First-principles data

[the study of adsorption in HSE06+D4 (starting from r2SCAN+rVV10's structures)] defect chalcopyrite Ga2ZnTe4 (110) surface [I-4]: adsorption energy of O by HSE06+D4 = 1.17 eV, adsorption energy of S by HSE06+D4 = 0.24 eV, adsorption energy of O less that of S by HSE06+D4 = 0.93 eV